First-principles data

The neutral Cu_i defect in trigonal ZrCuSn [P31m] (supercell of 27 atoms) was studied in r²SCAN, where its maximum host-atom displacement Δr_max equals 1.544 Å.

Within r²SCAN, the neutral Sr_i defect in tetragonal Sr3PbTe4 [P4/mmm] (supercell of 32 atoms) is found to have a maximum host-atom displacement Δr_max of 3.502 Å.

The neutral N_i defect in tetragonal Pt2Pd9Cu [P4/mmm] (supercell of 48 atoms) was studied in r²SCAN, where its maximum host-atom displacement Δr_max equals 0.111 Å.

The neutral O_i defect in orthorhombic ScHfPt [Pnma] (supercell of 24 atoms) was studied in r²SCAN, where its maximum host-atom displacement Δr_max equals 0.423 Å.

Within r²SCAN, a neutral Nb-on-Zr antisite in ZrTi3NbN5 [R3m] (40-atom cell) (remark: doubtful: the cells may differ in a second way, such as a distortion that only some of them made, so their differences needn't come from the stated change) is found to have a maximum host-atom displacement Δr_max of 0.119 Å.

A neutral Se interstitial in Cs2MnSe2 [Ibam] (30-atom cell) was studied in r²SCAN (remark: not the ground state), where its maximum host-atom displacement Δr_max equals 1.573 Å.

The neutral H_i defect in hexagonal WB4 (tungsten tetraboride) [P63/mmc] (supercell of 40 atoms) was studied in r²SCAN, where its maximum host-atom displacement Δr_max equals 0.037 Å.

The neutral V_O defect (4-fold site) in orthorhombic BaPbHf2O6 [Amm2] (supercell of 40 atoms) was studied in r²SCAN, where its maximum host-atom displacement Δr_max equals 0.717 Å.

The neutral N_i defect in orthorhombic Sc2InN3 [Pmmm] (supercell of 24 atoms) was studied in r²SCAN, where its maximum host-atom displacement Δr_max equals 0.635 Å.

The neutral V_S defect (site 4 of 4) in monoclinic BeHg3S4 [Cm] (supercell of 32 atoms) was studied in r²SCAN, where its maximum host-atom displacement Δr_max equals 0.689 Å.

The neutral H_i defect in orthorhombic W2VReS8 [Imm2] (supercell of 24 atoms) was studied in r²SCAN+rVV10, where its maximum host-atom displacement Δr_max equals 0.170 Å.

Within r²SCAN, the neutral O_i defect in orthorhombic VCr2AlB4 [Pmmm] (supercell of 32 atoms) is found to have a maximum host-atom displacement Δr_max of 0.193 Å.

Within r²SCAN, the neutral N_i defect in trigonal Nb3MoCo8 [P3m1] (supercell of 36 atoms) is found to have a maximum host-atom displacement Δr_max of 0.366 Å.

Within r²SCAN, the neutral O_i defect in monoclinic MgCd2Zn3Se6 [Cm] (supercell of 36 atoms) is found to have a maximum host-atom displacement Δr_max of 0.796 Å.

The neutral Cu_i defect in trigonal NaBaGaF6 [P312] (supercell of 27 atoms) was studied in HSE, where its maximum host-atom displacement Δr_max equals 1.341 Å.

Within r²SCAN+D3(BJ), the neutral Li_i defect in monoclinic ZrW2MoS8 [Cm] (supercell of 24 atoms) (remark: doubtful: the cells may differ in a second way, such as a distortion that only some of them made, so their differences needn't come from the stated change) is found to have a maximum host-atom displacement Δr_max of 0.956 Å.

Within r²SCAN, the neutral Ne_i defect in rhombohedral CdIn2GeO6 [R3] (supercell of 40 atoms) is found to have a maximum host-atom displacement Δr_max of 0.240 Å.

The neutral Ag_i defect in hexagonal Au6AgSn [P-6m2] (supercell of 24 atoms) was studied in r²SCAN, where its maximum host-atom displacement Δr_max equals 0.736 Å.

The neutral Br_i defect in triclinic CsBi2Br7 [P-1] (supercell of 40 atoms) was studied in HSE, where its maximum host-atom displacement Δr_max equals 2.481 Å.

Within r²SCAN, the neutral Li_i defect in NaCl-type tin selenide (supercell of 32 atoms) is found to have a maximum host-atom displacement Δr_max of 0.328 Å.

Within r²SCAN, a neutral N vacancy (site 1 of 3) in YWN3 [Pmc21] (30-atom cell) is found to have a maximum host-atom displacement Δr_max of 0.235 Å.

Within r²SCAN, the neutral La_i defect in tetragonal Mg2La2Sb2N [I4/mmm] (supercell of 35 atoms) is found to have a maximum host-atom displacement Δr_max of 3.560 Å.

Within r²SCAN, the neutral O_i defect in tetragonal La2PdCu3As4 [P-4m2] (supercell of 30 atoms) is found to have a maximum host-atom displacement Δr_max of 0.587 Å.

Within HSE, a neutral S interstitial in Cd3Zn3SSe5 [P1] (24-atom cell) is found to have a maximum host-atom displacement Δr_max of 1.384 Å.